Calculations on the reaction Ru(tmm)(CO)3 → Ru(CO)3* + tmm* (Ru(tmm)(CO)3 = tricarbonyl(trimethylenemethane)ruthenium) at a full inhibitor layer of 1-hexyne (bound by BuCCH → C6H9* + ½ H2; 6.1 per nm²) on bare Cu(111) (1.48 nm² cell) with rev-vdW-DF2//r2SCAN+rVV10 (remark: not checked against measurements; from a constrained structure, not a true saddle; the inhibitors move aside, over an unknown barrier) yield an ETS relative to the separated reactants of 4.40 eV, a reaction barrier from the adsorbed state of 4.64 eV and an increase in TS energy caused by the inhibitor, relative to the uninhibited surface, each at its best site of 4.41 eV.
With r2SCAN+rVV10 on rescaled rev-vdW-DF2 geometries, we obtain for outward hopping of atomic N at the Ir(111) facet (1.7 N atoms/nm², from the lowest-energy site at a depth of 2.15–4.3 Å to the lowest-energy site within 2.15 Å below the surface) an overall energy barrier without zero-point correction of 2.50 eV.
Calculations on MoCp2Cl adsorbed on Mo(110) with rev-vdW-DF2 (remark: some starts fell apart, so it may be short-lived) yield a shortest Mo-Mo bond length at the adsorbate/surface interface of 2.43 Å, a nearest-neighbour C_ads–Mo_surf distance of 2.19 Å, a nearest-neighbour Cl_ads–Mo_surf distance of 2.55 Å, a maximum Mo–C bond distance in the adsorbate of 2.54 Å, a largest C-C bond length inside the adsorbate of 1.51 Å and a Mo-Cl bond length of the adsorbed species of 2.93 Å.
With r2SCAN ΔSCF on r2SCAN+rVV10 geometries, we obtain for an N atom (in C3H10HfNO2; bonded to 2 C and Hf) of the adsorbed product of the step O-Hf(NEtMe)2(OH)* + H2O → O-Hf(NEtMe)(OH)2* + HNEtMe (earlier: Hf(NEtMe)4 binds at O-H and loses NEtMe as HNEtMe, then H2O replaces the grafted group's NEtMe with OH, releasing HNEtMe) on low-cristobalite SiO2 (101) facet terminated by single silanols at 4.9/nm² (adsorbed at a surface density of 0.61 × 10¹⁴ per cm²) (remark: not checked against measurements; the product may have lower forms) a N 1s binding energy shift vs. N bound to 2 C and Hf in gaseous TEMAH of 0.65 eV, a N 1s BE shift due to initial-state effects, relative to N coordinated by 2 C and Hf in gas-phase TEMAH of 0.95 eV and a N 1s BE shift due to core-hole screening, relative to N coordinated by 2 C and Hf in gas-phase TEMAH of -0.30 eV.
With harmonic transition-state theory on RPBE//rev-vdW-DF2, we obtain for CH3CNCH3* dissociation into CH3NCCH2* + H* on ScSi(010) (Sc/Si termination, c < a < b setting) (remark: the program warned about an electronic state) a log10 of the forward rate constant in s⁻¹ at 200 °C of 1.3, a log10 of the forward rate constant in s⁻¹ at 300 °C of 3.1 and a log10 of the forward rate constant in s⁻¹ at 400 °C of 4.4.
With r²SCAN, we obtain for an O atom (bonded to 1 In, 1 Ga and 2 Zn; 2.86 Å from the defect) at interstitial H (charge -1; as H on metal; nearest metals Ga at 1.6 Å, Zn at 2.0 Å, Zn at 2.4 Å, Ga at 3.1 Å and Zn at 3.1 Å) in amorphous InGaZnO4 cooled from the melt at 3 K/ps (remark: such values missed their lab check; a learned potential made the glass; usually not the lowest form at this charge) a ¹⁷O NMR quadrupolar coupling parameter C_Q of -2.64 MHz and a quadrupolar asymmetry parameter ηQ of 0.53.
Calculations on anatase TiO2 co-doped with 1 Lu on Ti and 1 F on O sites per 8 formula units (lowest arrangement found, stress-free, space group Cmm2, the ideal anatase cell's axes a ≤ b) with LDA (remark: the same calculation in r2SCAN+rVV10 missed its lab check) yield a soft phonon frequency for polarization along a of 250 cm⁻¹, a soft-mode frequency along the b axis of 59 cm⁻¹, a soft phonon frequency for polarization along c of 351 cm⁻¹, a proportion of the ionic dielectric response along a arising from the soft phonon of 0.23, a relative weight of the soft mode in the phonon part of the permittivity (E ∥ b) of 0.13 and a relative weight of the soft mode in the phonon part of the permittivity (E ∥ c) of 0.14.
Calculations on InGaZnO4:Ta (R3m) at a doping concentration of 7.7×10²⁰ cm⁻³ (6.25% of Ga replaced) (non-SOC calculation, crystal with distinct Ga and Zn layers, ordered array of charge-neutral dopants, undoped lattice constants from r2SCAN) with TASK on r2SCAN geometries (remark: not checked against measurements) yield a free electrons per dopant of 2.